[r2SCAN+rVV10 on r2SCAN geometries] MgO (space group Fm-3m), cleavage on the (110) plane, with a stepped cut in a cell of 4.20 × 5.93 Å (remark: not checked against measurements): relaxed W_sep (two-surface total, lowest-energy r2SCAN geometry found) = 4.12 J/m2
[PBEsol on rescaled r2SCAN geometries] Al (space group Fm-3m), brittle cleavage along a (111) sheet of Hf solutes occupying Al lattice sites, Hf coverage 3.63 atoms nm⁻² or 1 per 4 primitive 1×1 cells, no net cell charge, cleavage through a 2.30 Å interlayer gap (remark: not checked against measurements): relaxed W_sep (total for the two surfaces) = 2.19 J/m2
[r2SCAN+rVV10 on rescaled PBEsol geometries] Co (space group P6_3/mmc), brittle cleavage along a (0001) sheet of Cu solutes occupying Co lattice sites, Cu coverage 4.78 atoms nm⁻² or 1 per 4 primitive 1×1 cells, no net cell charge, cleavage through a 1.98 Å interlayer gap (remark: not checked against measurements): relaxed W_sep (total for the two surfaces) = 4.86 J/m2
[PBEsol on rescaled r2SCAN geometries] Cu (space group Fm-3m), cleavage through a sheet of Sn on Cu sites in the (100) plane, 3.92 Sn per nm² or 1 per 4 primitive cells of the plane, neutral cell, cut between atomic planes 1.79 Å apart (remark: not checked against measurements): relaxed W_sep (total for the two surfaces) = 2.74 J/m2
[HSE06 on r2SCAN geometries] GaN (space group P6_3mc), (10-10) cleavage, wurtzite, cleaved across the 1.84 Å interlayer spacing, mixed Ga/N termination on both faces (remark: not checked against measurements): Griffith work of fracture after relaxation in a 1×1 in-plane cell (both fracture surfaces together) = 3.57 J/m2
[RPBE on rescaled r2SCAN geometries] TiN (space group Fm-3m), (210) cleavage, titanium and nitrogen in the top layer of each fracture surface, split between planes spaced 0.95 Å apart (remark: not checked against measurements; may be of another magnetic state): Griffith work of fracture after relaxation in a 1×1 in-plane cell (both fracture surfaces together) = 3.42 J/m2, ideal work of separation W_sep to create two unrelaxed surfaces = 4.57 J/m2, σ_max of the rigid traction–separation curve (estimated at the r²SCAN peak position) = 34.9 GPa
[PBEsol on rescaled r2SCAN geometries] Si (space group Fd-3m), (210) cleavage, cut across the 0.61 Å interlayer gap (remark: not checked against measurements; may be of another magnetic state): Griffith work of fracture after relaxation in a 1×1 in-plane cell (both fracture surfaces together) = 3.13 J/m2, ideal work of separation W_sep to create two unrelaxed surfaces = 4.29 J/m2, σ_max of the rigid traction–separation curve (estimated at the r²SCAN peak position) = 28.7 GPa
[r2SCAN+rVV10 on r2SCAN geometries] Ru (space group P63/mmc), cleavage on the (10-10) plane, cut between atomic planes 1.56 Å apart (remark: not checked against measurements; r2SCAN probably overstates the clean faces' magnetism): Griffith work of fracture after relaxation in a 1×1 in-plane cell (both fracture surfaces together) = 7.14 J/m2, ideal work of separation W_sep to create two unrelaxed surfaces = 7.34 J/m2, σ_max of the rigid traction–separation curve (estimated at the r²SCAN peak position) = 46.7 GPa
[r2SCAN+rVV10 on r2SCAN geometries] Be (space group P63/mmc), cleavage on the (11-20) plane, with a stepped cut in a cell of 3.57 × 7.84 Å (remark: not checked against measurements): relaxed W_sep (two-surface total, lowest-energy r2SCAN geometry found) = 4.74 J/m2
[RPBE on rescaled r2SCAN geometries] Pt (space group Fm-3m), (110) cleavage, cut across the 1.39 Å interlayer gap (remark: not checked against measurements): Griffith work of fracture after relaxation in a 1×1 in-plane cell (both fracture surfaces together) = 3.27 J/m2, ideal work of separation W_sep to create two unrelaxed surfaces = 3.52 J/m2, σ_max of the rigid traction–separation curve (estimated at the r²SCAN peak position) = 23.7 GPa
[r2SCAN] NiAl (space group Pm-3m), (110) cleavage, nickel and aluminum in the top layer of each fracture surface, split between planes spaced 2.02 Å apart (remark: not checked against measurements): Griffith work of fracture after relaxation in a 1×1 in-plane cell (both fracture surfaces together) = 3.57 J/m2, ideal work of separation W_sep to create two unrelaxed surfaces = 3.74 J/m2, ideal cleavage strength (rigid separation) = 27.9 GPa, displacement jump at peak traction = 0.52 Å, unrelaxed work of separation per bond broken = 0.34 eV
[RPBE on rescaled r2SCAN geometries] TaN (space group Fm-3m), (100) cleavage, tantalum and nitrogen in the top layer of each fracture surface, split between planes spaced 2.20 Å apart (remark: not checked against measurements; may be of another magnetic state; in r2SCAN the structure is unstable, or nearly so, even before it's strained; may depend on the slab's thickness): Griffith work of fracture after relaxation in a 1×1 in-plane cell (both fracture surfaces together) = 1.456 J/m2
[RPBE on rescaled r2SCAN geometries] TiC (space group Fm-3m), (111) cleavage, stepped cut, 6.12 Å × 6.12 Å cell with a cell angle of 60° (remark: not checked against measurements; may be of another magnetic state): relaxed W_sep (two-surface total, lowest-energy r2SCAN geometry found) = 5.10 J/m2
[r2SCAN] NaCl (space group Fm-3m), (110) cleavage, sodium and chlorine in the top layer of each fracture surface, split between planes spaced 1.98 Å apart (remark: not checked against measurements): Griffith work of fracture after relaxation in a 1×1 in-plane cell (both fracture surfaces together) = 0.804 J/m2, ideal work of separation W_sep to create two unrelaxed surfaces = 0.858 J/m2, ideal cleavage strength (rigid separation) = 4.89 GPa, displacement jump at peak traction = 0.6 Å, unrelaxed work of separation per bond broken = 0.30 eV